| Crystal | Symmetry | Functional | Width of the energy range where the principal components of Re ε differ in sign [eV] | Average interband ε₂ between 800 and 2500 nm |
|---|---|---|---|---|
| BaMgPd₂ | Pmmn, no. 59 | DFT (r2SCAN) | 0.00 | 24 |
| Sc6Rh5In | Immm | DFT (r2SCAN) | 0.00 | 40 |
| BaCa₅Ag₆ | Cmmm, no. 65 | DFT (r2SCAN) | 0.00 | 14 |
| Nb₄Rh₅Zn | P4/mmm, no. 123 | DFT (r2SCAN) | 0.00 | 30 |
| In₃Te₂Se₂ | C2/m, no. 12 | r2SCAN+rVV10 | 0.03 | 7.2 |
| Mg₁₄NiZn | Amm2, no. 38 | DFT (r2SCAN) | 0.00 | 68 |
| ScAu | P2₁/m, no. 11 | DFT (r2SCAN) | 0.00 | 40 |
| Sr₄ScIn₅ | P4/mmm, no. 123 | DFT (r2SCAN) | 0.00 | 25 |
| Ca₂Pd₃Ga₄Si | P4̄m2, no. 115 | DFT (r2SCAN) | 0.00 | 42 |
| CaZr₂Rh₃ | P4/mmm, no. 123 | DFT (r2SCAN) | 0.00 | 35 |
| Nb₂RhAu | P4/mmm, no. 123 | DFT (r2SCAN) | 0.00 | 44 |
| In6Sn5 | C2/m | DFT (r2SCAN) | 0.00 | 86 |
| Y₃C₅ | P4/mmm, no. 123 | DFT (r2SCAN) | 0.07 | 13 |
| Mg5Ga2 | C2/c | DFT (r2SCAN) | 0.00 | 62 |
| Sc2PtCu2 | Immm | DFT (r2SCAN) | 0.00 | 31 |
| Sc₂CuAl₉ | P4/mmm, no. 123 | DFT (r2SCAN) | 0.00 | 53 |